First-principles data

Sc at the Σ19 (116)[1-10] symmetric tilt grain boundary in bcc Mo (1.63 solute atoms per nm²) was studied in RPBE (remark: the same calculation in r2SCAN missed its lab check), where its energy change on moving the solute from its most stable bulk Mo site to the most stable segregation site (negative if bound) equals -1.27 eV.